Calculated properties

Q: What does DFT (PBE) give for LiAg [Pm-3m] (on the lattice of ScAg)?
A: The density of states within about 0.2 eV of the Fermi level is 0.305 states/eV per atom and the mean Fermi velocity is 9.017 10⁵ m/s.

Q: What does PBEsol+D3(BJ) give for alpha-SnO [P4/nmm]?
A: The density of states within about 0.2 eV of the Fermi level is 0.084 states/eV per atom.

Task: estimate the WC result for Tl2Ga2SbBi3 [Pm] (-3.6% biaxial strain in the (001) plane).
Answer: density of states within about 0.2 eV of the Fermi level 0.483 states/eV per atom

Q: What does DFT (PBE) give for ZrCo3B2 [P6/mmm] (+1% uniaxial strain along [11-20])?
A: The density of states within about 0.2 eV of the Fermi level is 0.562 states/eV per atom, the energy relative to the unstrained cell is 0.817 meV/atom and the uniaxial stress, positive in tension is 2.814 GPa.

Q: What does DFT (PBE) give for PtPd3Ge4 [Pm] (-2% biaxial strain in the (001) plane)?
A: The density of states within about 0.2 eV of the Fermi level is 0.335 states/eV per atom, the energy relative to the unstrained cell is 6.303 meV/atom and the mean in-plane stress, positive in tension is -2.985 GPa.

Task: estimate the DFT (PBEsol) result for FePtSb [P-62m].
Answer: density of states within about 0.2 eV of the Fermi level 1.259 states/eV per atom, spin polarisation near the Fermi level -62.78 % and largest spin moment on one atom 2.572 μB

Task: estimate the DFT (PBEsol) result for NbTiN2 [P4/mmm].
Answer: density of states within about 0.2 eV of the Fermi level 0.443 states/eV per atom and mean Fermi velocity 8.018 10⁵ m/s

Task: estimate the r²SCAN+rVV10 result for Sb2RhCoO6 [P4mm].
Answer: density of states within about 0.2 eV of the Fermi level 0.238 states/eV per atom

Task: estimate the DFT (PBEsol) result for B2 RuAl [Pm-3m].
Answer: density of states within about 0.2 eV of the Fermi level 0.773 states/eV per atom and mean Fermi velocity 5.719 10⁵ m/s

Task: estimate the DFT (PBEsol) result for a sheet of FeS.
Answer: density of states within about 0.2 eV of the Fermi level 0.500 states/eV per atom

Task: estimate the DFT (PBEsol) result for ScAgO3 [Pm-3m] (on the lattice of LaAgO3) (remark: doubtful).
Answer: density of states within about 0.2 eV of the Fermi level 0.258 states/eV per atom

Task: estimate the DFT (PBE) result for Zn2SeTe [P-6m2] (on the lattice of Mn2SeTe).
Answer: density of states within about 0.2 eV of the Fermi level 0.213 states/eV per atom and mean Fermi velocity 4.713 10⁵ m/s

Q: What does DFT (PBE) give for Ta3NbC3Si [Immm]?
A: The density of states within about 0.2 eV of the Fermi level is 0.449 states/eV per atom.

Task: estimate the DFT (PBE) result for Ge3C [P3m1] (at 4 GPa).
Answer: density of states within about 0.2 eV of the Fermi level 0.115 states/eV per atom

Task: estimate the DFT (PBEsol) result for Pd3Ni3GeSi2 [P-6] (at 4 GPa).
Answer: density of states within about 0.2 eV of the Fermi level 0.240 states/eV per atom

Task: estimate the DFT (PBEsol) result for ReMn5Pt2 [P4/mmm].
Answer: density of states within about 0.2 eV of the Fermi level 0.813 states/eV per atom, spin polarisation near the Fermi level -5.63 % and largest spin moment on one atom 3.004 μB